First-principles data

r²SCAN+rVV10 predicts that RhAg₂Rb₃Cl₉ (space group P3̄m1) has a volume of 25.2 Å³ per atom.